Computed values

## 4H-lead iodide, carriers: holes
a thermal average over PBEsol's bands (fitted to HSE06's, with spin-orbit coupling) results
m*h,cond (HSE06 bands): 0.660 m_e

## magnesium hydride (MgH2) in I41/amd, No. 141, carriers: holes
a thermal average over PBEsol's bands (fitted to HSE06's) results
m*h,cond (HSE06 bands): 0.790 m_e

## half-Heusler lithium zinc phosphide, carriers: holes
a thermal average over PBEsol's bands (fitted to HSE06's, with spin-orbit coupling) results
m*h,cond (HSE06 bands): 0.443 m_e

## wurtzite BeO in P63mc, carriers: holes
a thermal average over PBEsol's bands (fitted to HSE06's, with spin-orbit coupling) results
m*h,cond (HSE06 bands): 1.758 m_e

## LaHSe in P-6m2, No. 187, carriers: holes
a thermal average over PBEsol's bands (fitted to HSE06's, with spin-orbit coupling) results
m*h,cond (HSE06 bands): 0.406 m_e